Computed values

formula, space group, theory, remark, enthalpy of mixing ΔH_mix from the P-62m end members Zr3Ti3GaSb2 and Zr3Ti3GaBi2 [meV per atom]
hexagonal Zr3Ti3GaBiSb, "P-6, No. 174", DFT (LDA), doubtful: it includes the strain energy of another functional's geometry, 1.516